| formula | symmetry | theory | result |
|---|---|---|---|
| LaCrF6 | R-3m, No. 166 | r2SCAN+U | ⟨q_Bader⟩(La) 2.46 e; ⟨q_Bader⟩(Cr) 2.05 e; ⟨q_Bader⟩(F) -0.75 e |
| SmZn5 | P6/mmm, No. 191 | r²SCAN | ⟨q_Bader⟩(Sm) 1.46 e; ⟨q_Bader⟩(Zn) -0.29 e |
| La3NiGa | C2/m, No. 12 | r²SCAN | ⟨q_Bader⟩(La) 0.93 e; ⟨q_Bader⟩(Ni) -1.43 e; ⟨q_Bader⟩(Ga) -1.35 e |
| Rb2BaMgF6 | P21/c, No. 14 | r²SCAN | ⟨q_Bader⟩(Rb) 0.90 e; ⟨q_Bader⟩(Ba) 1.69 e; ⟨q_Bader⟩(Mg) 1.79 e; ⟨q_Bader⟩(F) -0.88 e |
| La3BO3N2 | Pnma, No. 62 | r²SCAN | ⟨q_Bader⟩(La) 2.05 e; ⟨q_Bader⟩(B) 2.20 e; ⟨q_Bader⟩(O) -1.43 e; ⟨q_Bader⟩(N) -2.02 e |
| Ti2Ge | Pnma | r²SCAN | ⟨q_Bader⟩(Ti) 1.00 e; ⟨q_Bader⟩(Ge) -2.01 e |
| CrRu6Ga5 | Immm, No. 71 | r²SCAN | ⟨q_Bader⟩(Cr) 0.96 e; ⟨q_Bader⟩(Ru) -0.58 e; ⟨q_Bader⟩(Ga) 0.51 e |
| PrB2O4Cl | P-1, No. 2 | r²SCAN | ⟨q_Bader⟩(Pr) 2.32 e; ⟨q_Bader⟩(B) 2.43 e; ⟨q_Bader⟩(O) -1.61 e; ⟨q_Bader⟩(Cl) -0.76 e |
| Y2Ni4Zn5 | Fmmm, No. 69 | r²SCAN | ⟨q_Bader⟩(Y) 1.70 e; ⟨q_Bader⟩(Ni) -0.64 e; ⟨q_Bader⟩(Zn) -0.17 e |
| ε-dititanium nitride | - | r²SCAN | ⟨q_Bader⟩(Ti) 1.02 e; ⟨q_Bader⟩(N) -2.04 e |
| Ra2PuO2(PO4)2 | C2/m, No. 12 | r2SCAN+U | ⟨q_Bader⟩(Ra) 1.74 e; ⟨q_Bader⟩(Pu) 2.78 e; ⟨q_Bader⟩(P) 3.85 e; ⟨q_Bader⟩(O) -1.40 e |
| C11H19Cl2FeN2PS | P-1 | r2SCAN+rVV10 | ⟨q_Bader⟩(Cl) -0.69 e |